Calculated properties

ωB97M-V/SMD//B3LYP-D4 gives the aqueous cleavage of the Si-O bond of SiF2-O in the ring SiF2O(SiH2O)3 (a cluster model of SiO2) by F⁻ (3 further explicit waters, etchant at 1 mol/L, associative path) (remark: this method missed its lab check) a Gibbs free energy of the fourth transition state (Si-O bond cleavage) relative to the separated reactants at 25 °C of 18.0 kJ mol⁻¹ and a Gibbs free energy of the product complex relative to the separated reactants at 25 °C of -9.1 kJ mol⁻¹.
PBE0-D3(BJ)//ωB97X-D3(BJ) gives the gas-phase dissociative electron attachment e⁻ + AcOEt → CH3CH2OCO⁻ + CH3 (parent molecule: ethyl acetate) (remark: not checked against measurements) a thermodynamic threshold (T = 0 K) of 2.83 eV.